According to DFT (PBEsol), Va(Sr)^0 (site 2 of 2) in tetragonal Sr3HfNb2O9 [#123] (supercell of 30 atoms) has a near-Fermi-level density of states (DOS, window half-width ≈ 0.4 eV) of 0.167 states/eV per atom.

According to DFT-LDA, the (10-10) face of hexagonal V2W [#194] (8.5 Å slab) has a near-Fermi-level density of states (DOS, window half-width ≈ 0.2 eV) of 1.000 states/eV per atom.

At the hybrid DFT (HSE06) level, MoRh2 [Cmcm] shows a near-Fermi-level density of states (DOS, window half-width ≈ 0.4 eV) of 0.568 states/eV per atom.

At the GFN1-xTB (tight binding) level, monoclinic Si4Ge3Sn [#8] shows a mean atomic volume of 23.9 A^3/atom.

At the PET-OMAD-S (machine-learned potential) level, monoclinic La8AsP3Se4 [#5] shows a heat of formation of -1.72 eV atom⁻¹.

According to r2SCAN+D3(BJ)-ATM, I(Se) in a sheet of Sn2S3Se (on 1 of 6 sublattice sites) (remark: doubtful) has a work function φ of 5.02 eV.

At the DFT (r2SCAN) level, the (010) face of orthorhombic Hg3S2Se [#36] (7.3 Å slab) shows an average nearest-neighbor distance ⟨dNN⟩ of 2.511 Å, an extent of the slab's atomic coordinates along the surface normal of 5.478 Å and a shortest interatomic distance of 2.438 Å.

At the DFT (PBEsol) level, Va(Al)^0 (site 3 of 3) in monoclinic LaY2Al9 [#12] (supercell of 36 atoms) shows a near-Fermi-level density of states (DOS, window half-width ≈ 0.4 eV) of 0.505 states/eV per atom.

At the TM level, Ag(Ir) (site 1 of 4) in tetragonal ScTi2Ir9 [#123] (with 11.1% silver) shows a near-Fermi-level density of states (DOS, window half-width ≈ 0.4 eV) of 0.776 states/eV per atom.

According to DFT (PBEsol), Ti5Mn3In [Imm2] has a heat of formation of -0.17 eV atom⁻¹.

According to hybrid DFT (HSE06), the (001) face of tetragonal CrAl [#129] (11.6 Å slab) has a near-Fermi-level density of states (DOS, window half-width ≈ 0.2 eV) of 0.126 states/eV per atom.

At the hybrid DFT (HSE06) level, Y(Sr) in tetragonal SrCaAg2 [#123] (on 1 of 8 sublattice sites) shows a substitution energy of 0.06 eV.